Simulation summary

Calculations on the dissociation of adsorbed H2O to adsorbed OH and H on Ir(211) with 1.6 preadsorbed acetylacetonate ligands per nm² (1.82 nm² cell, acac: acetylacetonate) with harmonic transition-state theory on optB88-vdW//rev-vdW-DF2 (remark: the same calculation in rev-vdW-DF2 missed its lab check on clean surfaces' barriers; the layer has a lower arrangement that the search missed; counts from the reactant's rearranged layer; the top may be too high, as its layer is in a higher form than the reactant's; the search may have missed a lower arrangement of the layer; any barrier to entering the layer is left out) yield a decadic logarithm of the reactive sticking coefficient at 300 °C in the absence of blocking by the layer of -1.7. With harmonic transition-state theory on RPBE//rev-vdW-DF2, we obtain for the reaction Mo(PhMe)2* → Mo(PhMe)* + PhMe* on Mo(110) precovered with 9.1 NH per nm² (surface cell area 1.75 nm²) (remark: the layer has a lower arrangement that the search missed; the path may rise further; any barrier to entering the layer is left out; only an estimate, as no saddle converged; may be too fast, as any rise to the separated fragments isn't counted) a decadic logarithm of the reactive sticking coefficient at 300 °C in the absence of blocking by the layer of -25.4. Calculations on the reaction HCHO* → CH2* + O* on Ru(0001) precovered with 3.1 Me-amd per nm² (1.59 nm² cell, Me-amd: N,N'-dimethylacetamidinate) with harmonic transition-state theory on optB88-vdW//rev-vdW-DF2 (remark: the same calculation in rev-vdW-DF2 missed its lab check on clean surfaces' barriers; any barrier to entering the layer is left out) yield a decadic logarithm of the reactive sticking coefficient at 300 °C in the absence of blocking by the layer of -1.8. With harmonic transition-state theory on RPBE//rev-vdW-DF2, we obtain for the elementary step Rh(CH2CHCH2)(CO)2* → Rh(CH2CHCH)(CO)2* + H* on O-covered Rh(111) with 7.9 preadsorbed O atoms per nm² (surface cell area 1.01 nm²) (remark: the barrier may be too high, as the path starts above the reactants' lowest state; the layer rearranges into a higher form than its reference, and a lower one may exist; the search may have missed a lower arrangement of the layer; may be too fast, as any rise to the separated fragments isn't counted) a decadic logarithm of the reactive sticking coefficient at 300 °C in the absence of blocking by the layer of -20.4.